NV⁻ in diamond with back Ge at (−1.4, +0.6, −1)% strain / r²SCAN energies of spin-polarised determinants / singlet–triplet gap (E_S − E_T) 0.21 eV